First-principles data

When an O atom (bonded to 3 Ga; 3.65 Å from the defect) at an O vacancy (charge +2; the missing O was bonded to 3 Ga; nearest metals Ga at 2.2 Å, Ga at 2.3 Å, Ga at 2.4 Å, Ga at 2.9 Å and Ga at 3.3 Å) in amorphous Ga-Zn oxide (Ga:Zn = 5:1) is calculated with DFT-r2SCAN (remark: such values missed their lab check; a learned potential made the glass), the ¹⁷O QCC (C_Q) is 5.98 MHz and the quadrupole asymmetry parameter η is 0.45.

When ZnTe:Ga (F-43m, N_Ga = 5.6×10²⁰ cm⁻³, 3.12% of Zn sites) (without spin-orbit coupling, r2SCAN+rVV10 cell size and shape kept as before doping, periodically spaced neutral dopants) is calculated with TASK on r²SCAN geometries (remark: not checked against measurements; one dopant per cell can't show mixed charge states), the number of mobile carriers per dopant in the bands of the host is 0.00.

We ran r²SCAN on r²SCAN+rVV10 geometries on a surface Hf atom (bonded to 6 O, and to 2 F of the adsorbate; 0.8 Å below the adsorbate-free surface's top heavy atom) beside the adsorbed product of the step WF5* → WF4* + F* (earlier: WF6 dissociates at its bond to F) on clean m-HfO2(-111) (coverage = 0.76/nm2) (remark: the product may have lower forms) and found that its ground-state QTAIM charge of Hf is 2.72 e and its Bader charge of Hf with the core hole (hole charge included) is 2.87 e.

When Be and Zr co-doped wurtzite GaN (25% and 25% of cation sites, respectively) (unstressed, disorder represented by a single Ga24Be12Zr12N48 quasirandom cell) is calculated with r²SCAN+rVV10 (remark: not checked against measurements), the open-circuit longitudinal sound velocity along the c axis is 7.16 km/s.

When Re on Si's site in 3C-SiC in F-43m (charge +1, 2 unpaired electrons, no free-carrier scattering, 1e20 defects/cm³) is calculated with r²SCAN + T-matrix and Boltzmann transport (remark: this method missed its lab check on dopants that give free carriers; the defect's scattering is probably a little low; leaves out scattering by the defect's spin or reorientation), the mean phonon-defect scattering rate τ⁻¹ at 2 THz from the force-constant perturbation VK alone is 0.067 ns⁻¹, the mean phonon-defect scattering rate τ⁻¹ at 3 THz from the force-constant perturbation VK alone is 0.36 ns⁻¹, the mean phonon-defect scattering rate τ⁻¹ at 4 THz from the force-constant perturbation VK alone is 1.2 ns⁻¹, the mean phonon-defect scattering rate τ⁻¹ at 6 THz from the force-constant perturbation VK alone is 8.3 ns⁻¹, the mean phonon-defect scattering rate τ⁻¹ at 8 THz from the force-constant perturbation VK alone is 70 ns⁻¹ and the mean phonon-defect scattering rate τ⁻¹ at 12 THz from the force-constant perturbation VK alone is 40 ns⁻¹.

When solid C10H24B2N4 (SMILES CN(C)B(C#CB(N(C)C)N(C)C)N(C)C) (molecular solid, P-1, 4 f.u. per primitive cell) is calculated with rev-vdW-DF2, the calculated density is 1.123 g/cm³.

When those unreacted O-H bonds that were held in place (1 per cell) around the step O-MoOCl3* + H2O → O-MoOCl2(OH)* + HCl (earlier: MoOCl4 binds at O-H and loses Cl as HCl) on SiO2(101) (α-cristobalite, 4.9 single silanols/nm²) (1.6 nm² supercell) is calculated with finite-field PBEsol (remark: not checked against measurements; each bond is taken as a local mode), the sum of the infrared intensities of their stretching vibrations before the step, for light polarized along the surface normal is 2 km/mol.

We ran HSE06-D3(BJ)//r²SCAN+rVV10 on the reaction Li(SCH3)* → Li vacancy + Li(SCH3)(g) at a top Li atom (originally bonded to 5 F) on LiF(100) surface (surface unit cell of 1.18 nm²) (remark: not checked against measurements) and found that its energy cost of releasing the etch product from the surface into the gas phase is 3.73 eV.

When SiICH3(ads) → CH3(ads) + SiI(ads) on HfSi(210) (Si termination, cell axes b < c < a) is calculated with harmonic transition-state theory on r²SCAN+rVV10//rev-vdW-DF2 (remark: the same calculation in rev-vdW-DF2 missed its lab check on barriers), the log10 k_fwd (s⁻¹) at 200 °C is -2.4, the log10 k_fwd (s⁻¹) at 300 °C is 0.3, the log10 k_fwd (s⁻¹) at 400 °C is 2.2 and the log10 of the site-normalized backward rate constant in s⁻¹ at unit coverages, 300 °C is 7.7.

We ran DFT-r2SCAN on an O atom (of a hydroxyl; neighbours Ga at 1.82 Å (which has 4 O), Zn at 1.99 Å (4 O); H at 1.000 Å; 1.0 Å from the defect) at interstitial H (charge -1; as a hydroxyl; nearest metals Ga at 2.3 Å, Zn at 2.4 Å, In at 2.9 Å, Zn at 3.1 Å and In at 3.3 Å) in In-Ga-Zn oxide (amorphous, 2:1:2 metal atomic ratio) (remark: not checked against measurements; a learned potential made the glass; the structure isn't a minimum in HSE06; metals trap two of the electrons, and in HSE06 such forms are almost never as stable as charge +1; includes a lasting rearrangement of the glass; without the cell's charged background, about 0.2 eV higher per unit of positive charge; with the core hole its sign may differ) and found that its ΔEB(O 1s, initial state) with respect to the pristine-film O average is 0.32 eV and its O 1s binding energy shift in the initial-state approximation, relative to the same atom without the defect is 0.71 eV.

When the reaction CHCCHCC* → CHCC* + CHC* on Al/Co-terminated CoAl(110) precovered with 6.6 O per nm² (0.91 nm² cell) is calculated with RPBE//rev-vdW-DF2 (remark: not checked against measurements; the layer rearranges into a higher form than its reference, and a lower one may exist), the reaction energy with each species adsorbed separately is -0.53 eV.

When the band of the antisymmetric Si-C stretch of CH3 bonded to Si (mixed with the rock of CH3 bonded to Si; one mode per cell) at the reacting site after the step SiMe3(NMe2) → SiMe3* + NMe2* on bare p(2x2) Ge(100) slab with buckled Ge–Ge dimers (1.3 nm² supercell) is calculated with rev-vdW-DF2 (remark: not checked against measurements; the product may have lower forms), the absolute IR intensity A per cell (E-field perpendicular to the surface) is 0.1 km/mol.

We ran r²SCAN+rVV10//rev-vdW-DF2 on the reaction Ir(MeCp)(cod)* → Ir(cyclo[CCH2CH2CHCHCH2CH2CH])(MeCp)* + H* on Ir(111) precovered with 5.6 CO per nm² (1.61 nm² cell, cod: 1,5-cyclooctadiene) (remark: the same calculation in rev-vdW-DF2 missed its lab check on clean surfaces' barriers; the clean surface's value is doubtful) and found that its change in transition-state energy from the clean surface, with both energies relative to the gas is 0.60 eV.

When an additional tin atom in the amorphous La2O3 matrix (charge state +2, averaged over cells) is calculated with DFT-r2SCAN (remark: a learned potential made the glass; a saddle is unconfirmed), the Bader charge of tin (Sn) at the saddle point of the diffusion hop is 1.24 e, the M_tot at the migration TS is 0.0 Bohr magnetons, the dNN(Sn) at the migration transition state is 2.01 Å and the glass strain energy at the top of the migration barrier is 5.47 eV.

When aqueous Y-O scission with the HF/H3O⁺ pair as the etchant (YCl2(H2O)-OY(OH)2(H2O) cluster for Y2O3) (route starting with metal binding of the new group, in 1 M pre-associated etchant with 3 extra explicit solvent waters) is calculated with LC-ωPBE-D3(BJ)/SMD//B3LYP-D4 (remark: this method missed its lab check; the metal has fewer neighbors than in many solids, so may react far more easily than its film; the metal may hold too few waters; ωB97M-V's barriers on metals are below measured ones; forms with a further bridge, which can be much lower, were left out), the free energy of activation ΔG_act (25 °C, max. rise from reactants or any prior minimum) is 34.4 kJ mol⁻¹ and the decadic logarithm of the Eyring–Polanyi rate per bond in s⁻¹ at 25 °C with the pre-formed etchant complex at 1 mol dm⁻³ is 6.8.

We ran RPBE//r²SCAN+rVV10 on the reaction O-Hf(C5H5)(NMe2)2* + H2O → O-Hf(C5H5)(NMe2)(OH)* + HNMe2 (co-reactant's ligand exchange; following O-H* + HfCp(NMe2)3 → O-Hf(C5H5)(NMe2)2* + HNMe2; the grafted Hf is bonded to two O and one OH of the surface) on hydroxylated m-ZrO2(001) with 7.5 bridging OH groups per nm² (surface cell area 1.07 nm²) (remark: not checked against measurements) and found that its adsorption energy prior to reaction, negative for binding is -0.21 eV, its overall reaction energy, from separated reactants to separated products is -1.20 eV, its reaction energy for the lowest-energy site found, between separated reactants and separated products is -2.03 eV, its reaction energy excluding product desorption (separated reactants to adsorbed products) is 0.07 eV and its E_des (product) is -1.26 eV.

We ran DD-r²SCAN on the Sc–vacancy complex (Sc_Al–V_Al) in AlN (total magnetization (μB): 2 for q = +1, 3 for q = 0, metastable minimum for q = 0) (remark: the spin is unsure; may be a broken-symmetry spin state; the pair isn't bound at some charges; such values missed their lab check) and found that its emission linewidth at 0 K for hole capture by the 0 charge state is 0.49 eV.

We ran DFT-r2SCAN on W diffusion along the Σ3 (111)[1-10] symmetric tilt grain boundary in bcc Mo (remark: this method missed its lab check) and found that its energy of substitutional W above the most favourable W configuration there is 0.00 eV, its energy of the W_Mo–V_Mo pair relative to the most stable W state there is 1.11 eV and its E(W interstitial or interstitialcy) − E(most stable W state there) is 1.15 eV.

We ran PBEsol on HSE06 geometries on Ni on Y's site in cubic Y2O3 in Ia-3 (charge -2, spin 1/2, on the Y site with 6 O at a mean 2.28 Å, about C1 symmetry, nucleus: Ni with 3 O at 2.01 to 2.06 Å, part of the defect and with the most spin) and found that its atomic spin population (Voronoi partitioning) is 0.913 electrons.

When a (001)-oriented BaTiO3/BaSnO3 perovskite superlattice (1 and 1 cation planes in turn, stress-free, space group Amm2, pseudocubic axes a ≤ b, single domain at 0 K and fixed strain) is calculated with DFT (LDA) (remark: the same calculation in r2SCAN+rVV10 missed its lab check), the mean static dielectric constant ε0 is 27.7, the static εr normal to the layers is 27.7, the εs along a is 27.7, the static εr along b is 27.7 and the zero-frequency relative permittivity for E ∥ c is 27.7.

We ran DFT-HSE06 on H-decorated O vacancy near the interface of amorphous La2O3 on amorphous SiO2 (3.1 Å into the a-La2O3 from interface 1) (remark: one site in one model; a lower structure may be missing; the passivant doesn't stay bonded at the defect; includes a wider rearrangement of the stack; not checked against measurements) and found that its hydrogen binding energy (positive when bound, relative to the free atom) for EF at the top of the valence band of amorphous La2O3 is 5.72 eV and its binding energy Eb referenced to an isolated H atom, positive for a bound state, for the Fermi level at the middle of the amorphous La2O3 band gap is 3.36 eV.

We ran r²SCAN molecular dynamics on the recoil ejection of MoO from the surface of monolayer of MoS2 with S replaced by O at 8.6 per nm² (MoO (bridging ligands included) given a 18.8 eV kick normal to and out of the surface, 3 Mo-S, 2 Mo-O and 2 O-Mo bonds to the surface, Mo lying 1.63 Å below the top atom, 1.40 nm² lateral cell, 0 K, one MD run) and found that its height gain of the MoO after 9.37 fs is 0.520 Å, its height gain of the MoO after 19.89 fs is 1.03 Å, its height gain of the MoO after 30.86 fs is 1.52 Å, its height gain of the MoO after 42.6 fs is 2.03 Å, its height gain of the MoO after 55.1 fs is 2.54 Å and its height gain of the MoO after 68.93 fs is 3.03 Å.

We ran r²SCAN+rVV10 on polar orthorhombic (Pca21) HfO2 with La on 6.25% of the cation sites and compensating vacancies on 1.56% of the O sites (film constrained in plane to the (111) net of the polar phase, biaxially strained by +2%, own lowest-energy orientation, alloy modeled by one Hf30La2O63 SQS) (remark: not checked against measurements) and found that its shortest axis of the pseudocubic unit cell is 5.088 Å, its length of the middle pseudocubic axis is 5.122 Å and its length of the longest pseudocubic cell edge is 5.308 Å.

We ran r²SCAN on HSE06 geometries on Au on the Al site (Au_Al) in alpha-Al2O3 in R-3c (charge -1, spin 1/2, about C1 symmetry, nucleus: O with 3 Al at 1.82 to 1.95 Å and 1 Au at 2.28 Å, 2.28 Å from the atom with the most spin) (remark: in a test radical the isotropic part was over 25% off the all-electron value) and found that its a_iso(¹⁷O) is -51.8 MHz and its ¹⁷O anisotropic HFCC A_aniso (A∥ = A_iso + 2A_aniso) is -17.3 MHz.

We ran DFT-r2SCAN on Sc on the Ni site (Sc_Ni) in NiSi2 in Fm-3m (chemical potentials bounded by the elemental phases or spontaneous vacancy formation, competing compounds not considered) (remark: not checked against measurements) and found that its heat of solution of bulk scandium at the Ni-rich limit is 2.65 eV and its heat of solution of bulk scandium at the Si-rich limit is 2.32 eV.

When phosphorus on the silicon site near the Si4O5N2/silicon(001) interface (mixed N/O coordination (1 N, 3 O), 1.6 Å inside a-Si4O5N2 from interface 2) is calculated with DFT-r2SCAN (remark: one site in one model; includes a wider rearrangement of the stack; the same calculation in HSE06 missed its lab check), the effective electron correlation energy, U_eff, of the defect in charge state 0 is 0.01 eV.

When a Mn interstitial defect (Mn_i) in alpha-AlF3 in R-3c is calculated with DD-RSH-CAM (remark: a lower state may be missing; this method missed its lab check on levels), the E_ZPL (hole capture, initial charge +1) is 11.79 eV, the relaxation energy for hole capture in charge state +1 is 2.06 eV, the average phonon energy for hole capture in charge state +1 is 59 meV, the lower-bound Huang-Rhys factor for capture of a hole by the defect with charge +1 is 34.6, the classical nonradiative hole-trapping barrier (defect charge +1 before capture) is 11.51 eV and the PL band maximum ħω_max for radiative capture of a VBM hole in charge state +1 is 9.73 eV.

We ran r²SCAN with a full core hole on an O atom (neighbours Ga at 1.84 Å (which has 4 O), In at 2.06 Å (5 O), In at 2.10 Å (6 O)) in non-crystalline In-Ga oxide of metal composition In:Ga = 2:1 (defect-free cell from quench 8, reconstructed into a lower-energy geometry, 1 eV spectral smearing, energy scale anchored to the experimental peak of ZnO) (remark: such values missed their lab check; a learned potential made the glass) and found that its leading-edge position of the O K-edge XAS at σ_abs = 0.25 Mb is 531.80 eV, its normalized first moment of the O K-edge XAS spectrum over 528–548 eV is 538.65 eV, its O K-edge XAS peak position (1st of 3 peaks) is 533.3 eV, its O K-edge NEXAFS peak energy (2nd peak out of 3) is 537.8 eV and its O K-edge photoabsorption peak location (no. 3 of 3) is 543.8 eV.

We ran DFT-r2SCAN on Mo migration by the vacancy mechanism in Ta2AlC in P63/mmc (on Al's site, paired with a vacancy of Al) (remark: this method missed its lab check; diffusion in real samples may be far faster) and found that its activation energy of diffusion with equilibrium vacancies, referenced to bulk Al is 4.38 eV.

When Zn_6/CH3–Si(111) (one CH3 on each top-layer Si atom) (unreacted with the surface) is calculated with DFT-PBEsol (remark: the same calculation in r2SCAN+rVV10 missed its lab check; may include a change of the surface itself; a larger cell may hold a lower, longer shape), the heaped or upright form energy, taken relative to the flat-lying form is -0.29 eV.

When a Zn atom (bonded to 4 O; 2.86 Å from the defect) at interstitial H (charge +1; as a hydroxyl; nearest metals Zn at 2.3 Å, Zn at 2.3 Å, Zn at 2.4 Å, Zn at 2.6 Å and Zn at 2.9 Å) in non-crystalline Ga-Zn oxide of metal composition Ga:Zn = 1:5 is calculated with DFT-r2SCAN (remark: not checked against measurements; a learned potential made the glass; without the cell's charged background, about 0.2 eV higher per unit of positive charge; with the core hole its sign may differ), the ΔEB(Zn 1s, initial state) with respect to the pristine-film Zn average is -0.22 eV and the Zn 1s binding energy shift in the initial-state approximation, relative to the same atom without the defect is 0.21 eV.

We ran TASK on W on Ga's site with added H near the interface of amorphous HfO2 on amorphous InGaZnO4 (1.4 Å into the amorphous InGaZnO4 from interface 1) (remark: one site in one model; a metastable level in HSE06; the glass itself may hold the carrier; includes a wider rearrangement of the stack; not checked against measurements) and found that its (+3/+2) charge transition level above the VBM of amorphous InGaZnO4 is 1.98 eV.